First-principles data

Task: estimate the r2SCAN+rVV10 result for YZn6Ga2 (No. 123).
Answer: ρ_calc 7.13 g/cm³, energy above the convex hull of competing phases 48 meV/atom, crystal binding energy relative to isolated atoms 2.53 eV per atom and electronic DOS g(EF) 0.22 per eV per atom

Q: What does r2SCAN+rVV10 give for RbGeCl3 (No. 161)?
A: The ρ_calc is 2.97 g/cm³, the energy above the convex hull of competing phases is 25 meV/atom and the crystal binding energy relative to isolated atoms is 3.31 eV per atom.

Q: What does DFT-PBE give for LiMg2In (No. 225)?
A: The ρ_calc is 3.35 g/cm³, the energy above the convex hull of competing phases is 8 meV/atom, the crystal binding energy relative to isolated atoms is 1.88 eV per atom and the electronic DOS g(EF) is 0.32 per eV per atom.

Task: estimate the DFT-PBEsol result for Li2HgAl (No. 216).
Answer: ρ_calc 6.26 g/cm³ and electronic DOS g(EF) 0.24 per eV per atom

Q: What does DFT-r2SCAN give for PdH (No. 166)?
A: The ρ_calc is 9.49 g/cm³, the energy above the convex hull of competing phases is 47 meV/atom, the crystal binding energy relative to isolated atoms is 3.28 eV per atom and the electronic DOS g(EF) is 0.28 per eV per atom.
In experiments on PdH (Fm-3m), the cohesive energy is 3.29 eV per atom.

Task: estimate the DFT-r2SCAN result for TiRuP (No. 189).
Answer: ρ_calc 7.30 g/cm³, energy above the convex hull of competing phases 12 meV/atom, crystal binding energy relative to isolated atoms 5.88 eV per atom and electronic DOS g(EF) 0.90 per eV per atom

Q: What does DFT-r2SCAN give for Pt3Ge (I4/mcm)?
A: The ρ_calc is 17.87 g/cm³, the crystal binding energy relative to isolated atoms is 5.52 eV per atom and the electronic DOS g(EF) is 0.168 per eV per atom.

Task: estimate the DFT (LDA) result for NbMoIrPt (Pmm2).
Answer: ρ_calc 16.02 g/cm³ and electronic DOS g(EF) 0.69 per eV per atom

Task: estimate the DFT-r2SCAN result for CuZn4PS3 (No. 156).
Answer: ρ_calc 4.49 g/cm³, energy above the convex hull of competing phases 33 meV/atom and crystal binding energy relative to isolated atoms 3.14 eV per atom

Task: estimate the DFT-r2SCAN result for MgOsH8 (No. 121).
Answer: ρ_calc 4.34 g/cm³, energy above the convex hull of competing phases 147 meV/atom and crystal binding energy relative to isolated atoms 2.89 eV per atom

Q: What does DFT-r2SCAN give for ThZn2 (No. 194)?
A: The ρ_calc is 9.32 g/cm³, the crystal binding energy relative to isolated atoms is 3.28 eV per atom and the electronic DOS g(EF) is 0.46 per eV per atom.

Q: What does r2SCAN+rVV10 give for CsSnIBr2 (No. 127)?
A: The ρ_calc is 4.46 g/cm³, the energy above the convex hull of competing phases is 7 meV/atom and the crystal binding energy relative to isolated atoms is 2.99 eV per atom.